DFT-HSE06 gives an O vacancy (charge +1; the missing O was bonded to 1 In, 1 Ga and 1 Zn; nearest metals Zn at 1.9 Å, Ga at 2.0 Å, In at 2.6 Å, Ga at 2.6 Å and In at 2.9 Å) in non-crystalline InGaZnO4 (remark: not checked against measurements; a learned potential made the glass; it may ionize in a larger cell) an energy above the average of the two neighbouring charge states (positive values indicate a form that is never stable) of 0.54 eV.